w-BN (P63mc) | HSE | computed band gap: 6.53 eV; vs measured: BN (hexagonal, P63/mmc): band gap 5.97 eV (single crystal)
HfZrOsAu2 (I4mm), (001) surface, slab: large | RPBE | adsorption energy of H by RPBE: 0.04 eV